Calculated properties

| compound | symmetry | functional | remark | formation enthalpy [eV per atom] |
|---|---|---|---|---|
| CoPd6Si7 | P4/mmm | PBEsol | - | -0.37 |
| HfPtSe4 | P1 | rev-vdW-DF2 | - | -0.80 |
| L12 Ir3Ta | Pm-3m | PBEsol | - | -0.69 |
| Al4Fe5Mn | P4/mmm | LDA | doubtful: it includes the strain energy of another functional's geometry | -0.32 |
| Sn2Pb2STe3 | Pmmm | PET-OMAD-S (machine-learned potential) | - | -0.33 |
| HfTaNb2S8 | C2/m | r2SCAN | doubtful: it includes the strain energy of another functional's geometry | -1.34 |
| Zn2Cd5Se2Te5 | R3m | vdW-DF2 | doubtful: it includes the strain energy of another functional's geometry | -0.44 |
| SnHgAgCuTe4 | I-4 | PBEsol | - | -0.09 |
| SnIn3Au2Cu2 | Pmm2 | MACE-MPA-0 (machine-learned potential) | - | -0.08 |
| HfVSe2Te2 | Cm | LDA | doubtful: it includes the strain energy of another functional's geometry | -0.74 |
| TiCu2BeSe4 | I-42m | r2SCAN | - | -0.72 |
| TiSc2N3 | P-3m1 | rSCAN | doubtful: it includes the strain energy of another functional's geometry | -2.15 |